Calculated properties

O at the Σ11 (332)[1-10] STGB in fcc Cu (interstitial site, solute coverage 3.34 atoms/nm²) was studied in r2SCAN, where its shortest O-Cu distance equals 2.08 Å, its shortest O-O distance equals 2.53 Å, its Bader charge of the O solute equals -1.10 e and its expansion normal to the boundary, relative to the clean one equals 0.06 Å.